Computed values

Calculations on Ba2RhIn (space group Amm2) with r2SCAN yield a plasma energy of 2.41 eV, a √⟨v_F²⟩ of 4.09 ×10⁵ m/s, a ρ0λ product of 37.3 ×10⁻¹⁶ Ω m², a minimum plasma frequency of 1.52 eV, a largest principal plasma frequency of 2.83 eV and a resistivity × MFP along the best axis of 27.5 ×10⁻¹⁶ Ω m².

Calculations on B₂InNiO₆ (space group P-1, No. 2) with r2SCAN+U yield a ⟨μ_spin(Ni)⟩ including induced moments of 1 Bohr magnetons.